Calculations on the initial uptake of Mo(CO)6 after the inhibitor butanal (100 Pa; a layer with a one-molecule gap in each cell wherever it stays) on Mo(110) (clean) vs. a-SiO₂ (4.1 OH nm⁻²) (precursor partial pressure 10 Pa) with transition-state theory on r2SCAN+rVV10 (no better than guessing on published processes) (remark: this method missed its lab check on sticking probabilities; first steps on ideal surfaces, not a film's selectivity; one patch of a glass that a learned potential made; the slab has a lower form; this approach missed its lab check on selectivity) yield a lg of the substrate-to-substrate uptake rate ratio, Mo(110) divided by SiO₂, T = 150 °C of -12.4, a lg of the substrate-to-substrate uptake rate ratio, Mo(110) divided by SiO₂, T = 250 °C of -10.7 and a lg of the substrate-to-substrate uptake rate ratio, Mo(110) divided by SiO₂, T = 350 °C of -9.4. With r2SCAN+rVV10, we obtain for layered hexagonal GaN co-doped with 8.33 cat% Mg and 8.33 cat% Zr, held flat (fully relaxed Ga₄₀Mg₄Zr₄N₄₈ supercell, one special quasi-random structure) a crystal volume per cation-sublattice site of 22.83 Å³ and a c/a axial ratio of 1.386. Calculations on the gas-phase dissociation SnH2Me2⁺ → SnH2Me⁺ + CH3 with ωB97M-V//ωB97X-D3(BJ) (remark: not checked against measurements) yield a dissociation energy at 0 K of 0.87 eV. With RPBE//rev-vdW-DF2, we obtain for the reaction BHCl2* → BCl2* + H* on Rh(111) a barrier height from the adsorbed reactant to the transition state of 0.06 eV and an ETS relative to the gas-phase reactant of -0.60 eV. With a collision-limit estimate on PBE0-D3(BJ) with Lindemann falloff, we obtain for the gas-phase reaction MoOF → MoO + F (remark: not checked against measurements) a log10(k_max / s⁻¹) at 300 °C in 100 Pa N₂, with k_max an upper bound on the rate constant of -41.9. With r2SCAN+rVV10, we obtain for Hf(NMe2)4 adsorbed on chlorinated monoclinic HfO2(-111), with 2.3 terminal Cl and 6.9 bridging Cl per nm² (coverage 0.76 per nm², intact) a Q_Bader(adsorbate), net of 0.05 e and a ΔE_vac on adsorption of -0.16 eV. Calculations on an O atom (neighbours Ga at 1.85 Å (which has 4 O), Zn at 2.04 Å (5 O), In at 2.10 Å (6 O); 3.09 Å from the defect) at an O vacancy holding one H (charge -1; as H on metal; the missing O was bonded to 2 In, 1 Ga and 1 Zn; nearest metals Zn at 1.6 Å, In at 2.0 Å, In at 2.7 Å, Ga at 3.3 Å and Zn at 3.4 Å) in a-InGaZnO₄ (low density, 5.53 g/cc) with HSE06 on r2SCAN geometries (remark: such values missed their lab check; a learned potential made the glass; metals trap two of the electrons, and in HSE06 such forms are almost never as stable as charge +1; includes a lasting rearrangement of the glass) yield an electric quadrupole coupling constant C_Q of the O-17 nucleus of 4.12 MHz and an asymmetry ηQ of the quadrupole coupling tensor of 0.56. Calculations on Si3Ge (P-4m2) with In on 12.5% of the Ge sites (1.5×10²¹ cm⁻³) (ordered alloy, periodic array of neutral dopants, at the undoped r2SCAN lattice) with r2SCAN (remark: not checked against measurements) yield a mean Δa/a0 (free cell) of 0.490 %, a fractional change in the c lattice constant if the supercell were relaxed of 0.613 %, a relative change in lattice parameter perpendicular to c at zero stress of 0.429 %, a linear lattice strain per unit dopant concentration of 3.25 Å³ and a calculated lattice-strain contribution to the doping-induced band gap change of 0.023 eV. Calculations on gaseous Si(OH)(OMe)3 (name: hydroxytrimethoxysilane) with B2GP-PLYP-D3(BJ)//ωB97X-D3(BJ) (remark: not checked against measurements) yield a vertical ionisation energy (VIE) of 10.53 eV and an adiabatic ionization energy of 9.78 eV. Calculations on the oxygen interstitial in Os-Al compound Os₂Al₃ [I4/mmm, no. 139] with r2SCAN yield a relaxation volume V_rel calculated with a supercell of 245 lattice sites of 10.6 Å³, a shortest defect–Al distance of 1.73 Å and a Bader charge on the O point-defect atom of -1.73 e. With harmonic transition-state theory on optB88-vdW//rev-vdW-DF2, we obtain for WOI₂(ads) → WI₂(ads) + O(ads) on the W(110) surface (remark: the same calculation in rev-vdW-DF2 missed its lab check on barriers; a bond is so stretched that an adsorbate may be little more than its pieces; further bonds break past the saddle) a log₁₀(k_−1/s⁻¹), reverse step, per site with θ = 1 for each reacting adsorbate, T = 300 °C of 0.7. With vdW-DF2, we obtain for RuO4 adsorbed on TiN(111), with a full layer of NH in the places of the next N (coverage 1.08 per nm², intact) (remark: an idealized termination; a bond of the surface opens) a minimum O-Ti distance between adsorbate O and surface Ti of 1.95 Å. With r2SCAN ΔSCF on r2SCAN+rVV10 geometries, we obtain for a Hf atom (in C4H12HfO4; bonded to 4 O, and to O of the surface) of reacted Hf(OMe)4 (split into C3H9HfO3 (on O) and CH3O (on Si)) on amorphous SiO2 with 4.1 F per nm² (coverage 0.69 per nm²) (remark: not checked against measurements; one small patch, and a learned potential made the glass; the surface is metastable, as it has a lower form; other products may be lower; less sure for a transition metal in a compound) a core-level Hf 4f7/2 binding-energy shift (relative to Hf bonded to 4 O in gaseous Hf(OMe)4) of 0.46 eV, an initial-state part of the Hf 4f7/2 shift (relative to Hf bonded to 4 O in gaseous Hf(OMe)4) of 1.09 eV and a final-state (screening) part of the Hf 4f7/2 shift (relative to Hf bonded to 4 O in gaseous Hf(OMe)4) of -0.63 eV. With a collision-limit estimate on ωB97M(2)//PBE0-D3(BJ), we obtain for the gas-phase reaction SnCl3(acac) → SnCl2(acac) + Cl (acac: acetylacetonato) (remark: not checked against measurements) a log10(k∞,max/s⁻¹) at 200 °C of -21.1, a log10(k∞,max/s⁻¹) at 300 °C of -14.4 and a log10(k∞,max/s⁻¹) at 400 °C of -9.8. With detailed balance with unit sticking on RPBE//rev-vdW-DF2, we obtain for CH₃CH₂C(O)CHCHCCH on the (110) surface of molybdenum (remark: the same calculation in rev-vdW-DF2 missed its lab check on binding energies) a log10(k_des/s⁻¹) at 200 °C of -23.3, a log10(k_des/s⁻¹) at 300 °C of -15.6 and a log10(k_des/s⁻¹) at 400 °C of -10.2. Calculations on Y3Ru [Pnma] (r2SCAN structure, axes c < a < b) with r2SCAN + Boltzmann transport with a constant mean free path (remark: this method missed its lab check; the bands' parts of the mean Hall coefficient nearly cancel, so unequal scattering could change even its sign) yield a Hall carrier concentration nH at 295 K (from the magnitude of the mean RH) of 2.64 ×10²² cm⁻³ and a Hall mobility per nanometre of carrier mean free path (T = 295 K) of 0.661 cm²/(V s).